Computed values

gaseous FeO(OH)⁺, quintet, cation of: hydroxooxoiron; ωB97X-D3(BJ); shortest Fe–O bond length (central atom to ligand) 1.556 Å; maximum Fe–O distance (central atom to ligand) 1.683 Å; O–Fe–O angle 109 degrees
gaseous Fe(O2CH), name: (formato)iron; ωB97X-D3(BJ) (remark: a ground state's spin is unsure); shortest Fe–O bond length (central atom to ligand) 2.095 Å; maximum Fe–O distance (central atom to ligand) 2.100 Å; O–Fe–O angle 63 degrees